Nb$_{2}$Ti$_{3}$C$_{5}$ (C2/m)
functional: DFT-PBEsol
Debye temperature derived from elastic moduli: 876.7 K